[transition-state theory on optB88-vdW//r2SCAN+rVV10] methylated a-SiO2 slab modeling SiOCH, bearing 2.8 Si-CH3 groups and 1.4 OH groups per nm², reaction MoOF4 → MoOF3* + F* (opening one of the surface's Si-O bonds), 1.45 nm² periodic slab, gas held at 10 Pa (remark: r2SCAN+rVV10 missed its lab check on sticking probabilities; a higher saddle may lie on the way; one patch of a glass that a learned potential made; the slab may have a lower form; with estimated vibrations): log10 of the rate constant of the reaction from the adsorbed state in s⁻¹ (250 °C) = 2.5
[transition-state theory on HSE06-D3(BJ)//r2SCAN+rVV10] amorphous Si3N4 with 4.3 NH2 and 4.3 NH per nm², reaction N-H* + Si2Cl6 → N-SiCl3* + SiHCl3, 1.16 nm² cell, gas at 10 Pa (remark: r2SCAN+rVV10 missed its lab check on sticking probabilities; a higher saddle may lie on the way; includes a surface proton's move; its edge-sharing tetrahedra may be unusually reactive; one patch of a glass that a learned potential made; the slab has a lower form; with estimated vibrations): log10 of the rate constant of the reaction from the adsorbed state in s⁻¹ (250 °C) = 4.8
[transition-state theory on rev-vdW-DF2//r2SCAN+rVV10] bare Cu(111), reaction RuO4 → RuO3* + O* at a full inhibitor layer of benzotriazole (bound by benzotriazole → C6H4N3* + ½ H2; 4.7 per nm²), less one molecule per cell,, 1.48 nm² cell, gas at 10 Pa (remark: not checked against measurements; from a constrained structure, not a true saddle; its electronic state is in doubt; the adsorbed precursor is ionized, so this holds only at about one per cell; the inhibitors move aside, over an unknown barrier; the rate leaves out the wait in a deeper state, so may be far too fast; the top may be a constrained point on the way into the layer; with estimated vibrations): log10 of the rate constant of the reaction from the adsorbed state in s⁻¹ (250 °C) = 8.9
[transition-state theory on rev-vdW-DF2//r2SCAN+rVV10] clean Ru(0001) surface, reaction Hf(OtBu)4 → Hf(OtBu)3* + OtBu* (Hf(OtBu)4 = tetrakis(tert-butoxo)hafnium) at a full inhibitor layer of aniline (bound by aniline → C6H6N* + ½ H2; 1.9 per nm²), 1.57 nm² periodic slab, gas held at 10 Pa (remark: not checked against measurements; with estimated vibrations): log10 of the rate constant of the reaction from the adsorbed state in s⁻¹ (250 °C) = 5.2
[transition-state theory on optB88-vdW//r2SCAN+rVV10] clean W(110) surface, reaction [C4H11O3P]* + Ru(tmm)(CO)3 → [C4H11O3P]Ru(tmm)(CO)2* + CO (Ru(tmm)(CO)3 = tricarbonyl(trimethylenemethane)ruthenium) at a full inhibitor layer of butylphosphonic acid (bound by BuPO3H2 → PC4H10O3* + ½ H2; 5.4 per nm²), 1.48 nm² periodic slab, gas held at 10 Pa (remark: not checked against measurements; from a constrained structure, not a true saddle; with estimated vibrations): log10 of the rate constant of the reaction from the adsorbed state in s⁻¹ (250 °C) = -51.4
[transition-state theory on rev-vdW-DF2//r2SCAN+rVV10] Si(100)-2×1:H, with a single H on every dimer atom, reaction Si-H* + MoO2Cl2 → Si-Cl* + MoHO2Cl at a full inhibitor layer of butylphosphonic acid (bound by BuPO3H2 + H* → PC4H10O3* + H2; 5.1 per nm²), 1.18 nm² periodic slab, gas held at 10 Pa (remark: not checked against measurements; a higher saddle may lie on the way; from a constrained structure, not a true saddle; the true top may be higher; with estimated vibrations): log10 of the rate constant of the reaction from the adsorbed state in s⁻¹ (400 °C) = -9.5
[transition-state theory on ωB97M-V//r2SCAN+rVV10] amorphous HfO2 surface with an OH density of 6.7 nm⁻², reaction [I]* + Hf(NMe2)4 → NMe2* + [I]Hf(NMe2)3 (Hf(NMe2)4 = tetrakis(dimethylamido)hafnium) at a full inhibitor layer of iodoethane (bound by EtI → C2H5* + I*; 1.7 per nm²), 1.19 nm² periodic slab, gas held at 10 Pa (remark: not checked against measurements; crowded by its periodic images; from a constrained structure, not a true saddle; one patch of a glass that a learned potential made; the constraint may raise the top; with estimated vibrations): log10 of the rate constant of the reaction from the adsorbed state in s⁻¹ (250 °C) = 7.8
[transition-state theory on HSE06-D3(BJ)//r2SCAN+rVV10] amorphous Al2O3 surface with an OH density of 7.2 nm⁻², reaction O-H* + AlMe2(OiPr) → O-AlMe(OiPr)* + CH4 (AlMe2(OiPr) = isopropoxodimethylaluminium) at a full inhibitor layer of (dimethylamino)trimethylsilane (bound by SiMe3(NMe2) + H* → SiC3H9* + C2H7N; 2.7 per nm²), less one molecule per cell,, 1.11 nm² periodic slab, gas held at 10 Pa (remark: not checked against measurements; one patch of a glass that a learned potential made; the slab has a lower form; with estimated vibrations): log10 of the rate constant of the reaction from the adsorbed state in s⁻¹ (250 °C) = 7.1
[transition-state theory on optB88-vdW//r2SCAN+rVV10] hydroxylated monoclinic ZrO2(-111) with 4.5 bridging OH nm⁻², reaction O-H* + Ru(EtCp)2 → O-Ru(EtCp)* + EtCpH (Ru(EtCp)2 = bis(ethylcyclopentadienyl)ruthenium) at a full inhibitor layer of butanal (bound by butanal + H* → C4H9O*; 3.0 per nm²), 1.33 nm² periodic slab, gas held at 10 Pa (remark: not checked against measurements; from a constrained structure, not a true saddle; with estimated vibrations): log10 of the rate constant of the reaction from the adsorbed state in s⁻¹ (250 °C) = -22.2
[transition-state theory on rev-vdW-DF2//r2SCAN+rVV10] bare TiN(100), reaction Mo(MeCp)(CO)2(NO) → Mo(MeCp)(CO)2(NO)* (between the inhibitors; Mo(MeCp)(CO)2(NO) = dicarbonyl(methylcyclopentadienyl)(nitrosyl)molybdenum) at a full inhibitor layer of acetylacetone (enol) (bound by Hacac → C5H7O2* + ½ H2; 3.4 per nm²), less one molecule per cell,, 1.78 nm² cell, gas at 10 Pa (remark: not checked against measurements; from a constrained structure, not a true saddle; the top may be a constrained point on the way into the layer; with estimated vibrations): log10 of the rate constant of the reaction from the adsorbed state in s⁻¹ (250 °C) = 4.3
[transition-state theory on HSE06-D3(BJ)//r2SCAN+rVV10] amorphous TiO2 with 4.1 OH per nm², reaction Hf(NO3)4 → Hf(NO3)3* + NO3*, 1.46 nm² cell, gas at 10 Pa (remark: r2SCAN+rVV10 missed its lab check on sticking probabilities; a lower path may exist; one patch of a glass that a learned potential made): log10 of the rate constant of the reaction from the adsorbed state in s⁻¹ (250 °C) = 4.7
[transition-state theory on rev-vdW-DF2//r2SCAN+rVV10] bare Mo(110), reaction Mo(PhEt)2 → Mo(PhEt)* + PhEt* (Mo(PhEt)2 = bis(ethylbenzene)molybdenum) at a full inhibitor layer of acetylacetone (enol) (bound by Hacac → C5H7O2* + ½ H2; 3.3 per nm²), less one molecule per cell,, 1.54 nm² cell, gas at 10 Pa (remark: not checked against measurements; from a constrained structure, not a true saddle; the top may be a constrained point on the way into the layer; with estimated vibrations): log10 of the rate constant of the reaction from the adsorbed state in s⁻¹ (250 °C) = -16.2
[transition-state theory on optB88-vdW//r2SCAN+rVV10] bare C54-TiSi2(001) slab, reaction HfCp2Cl2 → Hf(C5H5)2Cl* + Cl* (HfCp2Cl2 = dichlorobis(cyclopentadienyl)hafnium), 1.57 nm² periodic slab, gas held at 10 Pa (remark: r2SCAN+rVV10 missed its lab check on sticking probabilities; the adsorbed molecule has a nearly broken bond; the slab has a lower form; with estimated vibrations): log10 of the rate constant of the reaction from the adsorbed state in s⁻¹ (250 °C) = 7.8